First-principles data

Crystal	Space group	System	Functional	Remark	Result
cobalt disilicide	No. 225	argon atoms randomly occupying cobalt lattice sites, 2.9 defects per 100 lattice sites, i.e. 9% of the Co sublattice	PBEsol	many defects may have changed form on relaxing	density 4.78 g/cm³; volume change from the perfect crystal with as many sites (uncertain by 0.5 points or more) 5.0 %
amorphous Ta24Ti36N40	-	melt-quenched	PBEsol	a learned potential made the glass	density 9.04 g/cm³
Ti30Al45N25 in the amorphous state	-	amorphized by a melt-quench cycle	PBEsol	its elements have begun to separate, so it may depend on the cell's size; a learned potential made the glass	density 3.63 g/cm³
solid Ho(C12H19N2)3 (C12H19N2 has SMILES CC(C)N=C(C#CC1CC1)[N-]C(C)C)	-	P-1 molecular crystal, primitive cell of 2 formula units, disorder represented by an ordered model	rev-vdW-DF2	-	density 1.331 g/cm³
monoclinic ZrO2, space group P21/c, with Sn substituted on 6.25% of the cation sublattice	-	coherent with the (111) plane of the polar phase at +2% biaxial strain, in its own most stable orientation, one SQS supercell (Zr30Sn2O64)	r2SCAN+rVV10	-	density 6.114 g/cm³; effective polar phonon frequency 340 cm-1
cation–anion codoped Pca2₁ ZrO2 (Y on 3.12% of cation sites, Cl on 1.56% of anion sites)	-	σ = 0, single SQS configuration, Zr31YO63Cl	r2SCAN+rVV10	-	density 5.982 g/cm³; effective polar phonon frequency 301 cm-1
amorphous Ir35Ta65	-	melt-quenched	PBEsol	not fully relaxed; a learned potential made the glass	density 18.2 g/cm³
solid Fe(C17H29)(C13H19) (C17H29 has SMILES CC(C)(C)c1cc(C(C)(C)C)[c-](C(C)(C)C)c1, C13H19 has SMILES C=C(C)[CH-]C1=CCC2CC1C2(C)C)	-	molecular crystal, space group P212121, 4 formula units per primitive cell	rev-vdW-DF2	-	density 1.201 g/cm³; shortest lattice constant 9.536 Å; middle lattice constant 14.782 Å; longest lattice constant 18.226 Å
amorphous Mo72Si18N10	-	melt-quenched	PBEsol	a learned potential made the glass	density 8.89 g/cm³
WC	P-6m2	randomly placed F atoms on C sites, 2.9 per 100 lattice sites, or 6% of the C sites	PBEsol	-	density 15.7 g/cm³; volume change from the perfect crystal with as many sites (uncertain by 0.5 points or more) 0.9 %
ruthenium metal	No. 194	sulfur atoms randomly occupying ruthenium lattice sites, 3.1 defects per 100 lattice sites	PBEsol	-	density 12.4 g/cm³; volume change from the perfect crystal with as many sites (uncertain by 0.5 points or more) 0.2 %
Zn/W co-substituted ZrO2 (monoclinic, P21/c) with cation fractions of 6.25% and 6.25%, respectively	-	σ = 0, single SQS configuration, Zr28Zn2W2O64	r2SCAN+rVV10	-	density 6.107 g/cm³; effective polar phonon frequency 336 cm-1